DFT results

Q: What does optB86b-vdW give for ordered In₀.₇₅Ga₀.₂₅ (Cmmm) (remark: doubtful)?
A: The mean carrier speed at the Fermi energy is 10.36 10⁵ m/s.

Task: estimate the rSCAN result for NaGe₃ (Pm-3m) (remark: doubtful).
Answer: mean carrier speed at the Fermi energy 7.640 10⁵ m/s